Computed values

Ca5MgGe2O2 in Imm2 by r2SCAN (remark: doubtful: the cell and its end members may not have kept one structure) => energy of mixing from Ca3GeO and Mg3GeO in the Imma structure 14.70 meV/atom